First-principles data

r2SCAN run on RbKN4 (C2/m), (010) surface, 6.7 Å film finished: average nearest-neighbor distance = 1.704 Å, extent of the slab's atomic coordinates along the surface normal = 4.561 Å, closest atom–atom distance = 1.146 Å
r2SCAN run on Pd5Au (010) surface (#12), 8.3 Å thick film finished: average nearest-neighbor distance = 2.712 Å, extent of the slab's atomic coordinates along the surface normal = 6.803 Å, closest atom–atom distance = 2.706 Å
PBEsol run on Nb2CrFe3 (10-10) surface (#194), 12.5 Å thick film finished: average nearest-neighbor distance = 2.452 Å, extent of the slab's atomic coordinates along the surface normal = 11.05 Å, closest atom–atom distance = 2.278 Å
r2SCAN run on TiW (110) surface (#67), 3.9 Å thick film finished: average nearest-neighbor distance = 2.502 Å, extent of the slab's atomic coordinates along the surface normal = 2.287 Å, closest atom–atom distance = 2.388 Å
r2SCAN run on LaYCo2 (Amm2), (010) surface, 6.0 Å film finished: average nearest-neighbor distance = 2.421 Å, extent of the slab's atomic coordinates along the surface normal = 4.765 Å, closest atom–atom distance = 2.181 Å
r2SCAN run on Mg4LaIr2 (100) surface (#136), 4.2 Å thick film finished: average nearest-neighbor distance = 2.629 Å, extent of the slab's atomic coordinates along the surface normal = 4.360 Å, closest atom–atom distance = 2.568 Å
HSE06 run on InAl4N5 (100) surface (#82), 10.6 Å thick film finished: average nearest-neighbor distance = 1.881 Å, extent of the slab's atomic coordinates along the surface normal = 10.08 Å, closest atom–atom distance = 1.813 Å
r2SCAN run on Sc3NiAl3Si2 (10-10) surface (#189), 17.0 Å thick film finished: average nearest-neighbor distance = 2.577 Å, extent of the slab's atomic coordinates along the surface normal = 15.80 Å, closest atom–atom distance = 2.484 Å
r2SCAN run on LaPd8In2 (010) surface (#2), 12.3 Å thick film finished: average nearest-neighbor distance = 2.753 Å, extent of the slab's atomic coordinates along the surface normal = 11.63 Å, closest atom–atom distance = 2.716 Å
r2SCAN run on Ta4NbMo5 (110) surface (#123), 9.0 Å thick film finished: average nearest-neighbor distance = 2.726 Å, extent of the slab's atomic coordinates along the surface normal = 6.776 Å, closest atom–atom distance = 2.698 Å
PBEsol run on Sm2BiO2 (101) surface (#139), 3.8 Å thick film finished: average nearest-neighbor distance = 2.397 Å, extent of the slab's atomic coordinates along the surface normal = 2.027 Å, closest atom–atom distance = 2.178 Å
PBEsol run on Ta3MnRu2, (110) slab, around 9 angstroms thick, outermost manganese swapped out for iron finished: average nearest-neighbor distance = 2.592 Å, out-of-plane distance between the outermost atoms = 6.700 Å, nearest-neighbour separation between a substitutional atom and the host film = 2.457 Å
HSE06 run on InAl3As4 (11-20) surface (#156), 8.2 Å thick film finished: average nearest-neighbor distance = 2.449 Å, extent of the slab's atomic coordinates along the surface normal = 7.007 Å, closest atom–atom distance = 2.398 Å
r2SCAN run on Ca2Ga3Al (010) surface (#8), 9.0 Å thick film finished: average nearest-neighbor distance = 2.803 Å, extent of the slab's atomic coordinates along the surface normal = 7.136 Å, closest atom–atom distance = 2.616 Å
PBEsol run on Pt4Ni4Ga, (100) slab, about 8 Å thick, orientation given in the ordered crystal's axes, with cobalt in place of the outermost nickel finished: average nearest-neighbor distance = 2.462 Å, out-of-plane distance between the outermost atoms = 6.637 Å, nearest-neighbour separation between a substitutional atom and the host film = 2.408 Å
r2SCAN run on Hf2Zn2Ga (110) surface (#65), 12.0 Å thick film finished: average nearest-neighbor distance = 2.650 Å, extent of the slab's atomic coordinates along the surface normal = 10.63 Å, closest atom–atom distance = 2.428 Å
r2SCAN run on Ta2NbWC4 (P4mm), (110) surface, 4.4 Å film finished: average nearest-neighbor distance = 2.119 Å, extent of the slab's atomic coordinates along the surface normal = 2.262 Å, closest atom–atom distance = 2.067 Å
r2SCAN run on K2NiF4-type K2CoF4 (001) surface (#139), 19.6 Å thick film finished: average nearest-neighbor distance = 2.199 Å, extent of the slab's atomic coordinates along the surface normal = 17.02 Å, closest atom–atom distance = 1.997 Å
r2SCAN run on Fe2Pd8Au (C2/m), (001) surface, 11.8 Å film finished: average nearest-neighbor distance = 2.607 Å, extent of the slab's atomic coordinates along the surface normal = 11.28 Å, closest atom–atom distance = 2.477 Å
r2SCAN run on alpha-WB (100) surface, 4.7 Å thick film finished: average nearest-neighbor distance = 2.039 Å, extent of the slab's atomic coordinates along the surface normal = 3.117 Å, closest atom–atom distance = 1.788 Å
r2SCAN run on NbNiSn (F-43m), (110) surface, 10.5 Å film finished: average nearest-neighbor distance = 2.526 Å, extent of the slab's atomic coordinates along the surface normal = 8.953 Å, closest atom–atom distance = 2.409 Å
r2SCAN run on Hf2CSb (11-20) surface (#194), 8.4 Å thick film finished: average nearest-neighbor distance = 2.381 Å, extent of the slab's atomic coordinates along the surface normal = 7.583 Å, closest atom–atom distance = 2.165 Å
HSE06 run on NaAgIn2Te4 (I-42m), (100) surface, 12.8 Å film finished: average nearest-neighbor distance = 2.780 Å, extent of the slab's atomic coordinates along the surface normal = 13.29 Å, closest atom–atom distance = 2.623 Å
r2SCAN run on CaY2O2 (100) surface (#139), 5.8 Å thick film finished: average nearest-neighbor distance = 2.433 Å, extent of the slab's atomic coordinates along the surface normal = 3.779 Å, closest atom–atom distance = 2.152 Å